First-principles data

PET-OMat-S (machine-learned potential) gives ordered Al0.5Ga0.5P0.5As0.25Sb0.25 (C2) ((1,1) superlattice) a ΔE_f of -0.4 eV per atom.